Computed values

crystal; case; functional; shortest bond from adsorbate O to surface Rh [Å]; shortest bond from adsorbate C to surface Rh [Å]; longest O-C bond length within the adsorbate [Å]; O-H bond length within the adsorbate [Å]
COOH adsorbed on Rh(111) precovered with 1.3 acac per nm²; 1.57 nm² cell, acac: acetylacetonate; rev-vdW-DF2; 2.17; 1.98; 1.32; 1.00